First-principles data

When a neutral Si monovacancy (site 2 of 3) in orthorhombic SrLaSi3 in Cmcm (30-atom cell, from the pure elements) is calculated with BLYP (remark: doubtful: it includes the strain energy of another functional's geometry), the defect formation energy is -0.77 eV. When rhombohedral Li2MgCoF6 in R3 is calculated with mBEEF, the enthalpy of formation is -3.04 eV/atom. We ran EAM (force field) on the tetragonal TaPd2Cu (110) surface in P4/mmm (6.0 Å film) and found that its surface formation energy is 1.59 J m-2. When a neutral Ag monovacancy (14-fold site) in rhombohedral CaMg2LaAg4 in R-3m (32-atom cell) is calculated with r²SCAN, the average outward displacement of the defect's nearest neighbors is 0.018 Å and the largest atomic shift in the host crystal is 0.238 Å.